- Sn2Hg2Ag4SOTe6 (space group Cm, #8): HSE theoretical minimum vertical band gap 0.637 eV
- ordered Cd0.2Zn0.8Se0.6Te0.4 (space group Cm, #8), +0.8% (001) biaxial strain: vdW-DF3-opt2 theoretical minimum vertical band gap 0.523 eV
- Bi3ScSe4Te2 (space group Cm, #8): LDA theoretical minimum vertical band gap 0.562 eV
- Al4BaS7 (space group C2/c, #15): HSE theoretical minimum vertical band gap 3.895 eV
- SnZr2SSe5 (space group Cm, #8): HSE06+D3(BJ) theoretical minimum vertical band gap 1.007 eV
- AgAlTe2 (space group I-42d), -3% biaxial strain in the (100) plane: r2SCAN-L theoretical minimum vertical band gap 1.610 eV [experiment: unstrained AgAlTe2 (chalcopyrite, I-42d): band gap = 2.27 eV (300 K)]
- BaHfSn2O6 (space group P4mm): r²SCAN theoretical minimum vertical band gap 3.484 eV
- Sr2SiGeH12 (space group R-3m), +2.4% biaxial strain in the (0001) plane, other dimensions held: HSE theoretical minimum vertical band gap 3.133 eV, elastic strain energy 2.656 meV atom⁻¹, average in-plane stress (σxx + σyy)/2 (tensile > 0) 1.851 GPa
- rhombohedral Sb2Te3 (space group R-3m): LDA (remark: doubtful: the gap is so narrow that the bands may be crossed or inverted) theoretical minimum vertical band gap 0.038 eV
- SiSb4Se7 (space group P-3m1, #164), constrained to the SiBi4Se7 lattice: HSE (remark: doubtful) theoretical minimum vertical band gap 0.535 eV
- BiLaKCsTe4 (space group P2/m, #10): HSE theoretical minimum vertical band gap 2.165 eV, mh* (harmonic average over directions) 0.545 m_e
- carbonyl sulphide (space group R3m, #160), P = 4.5 GPa: HSE06+D3 theoretical minimum vertical band gap 5.667 eV, mh* (harmonic average over directions) 2.438 m_e
- C6HBr2N3O6 (space group C2, #5): HSE06+D3(BJ) theoretical minimum vertical band gap 3.760 eV
- C8H6Cl4 (space group P-1, #2): r2SCAN+D3(BJ) theoretical minimum vertical band gap 3.525 eV
- C4H8I4Sn (space group P-421c), at 6 GPa: HSE06+D3(BJ) theoretical minimum vertical band gap 3.842 eV
- BeHg3S4 (space group P-43m): M06-SX theoretical minimum vertical band gap 1.703 eV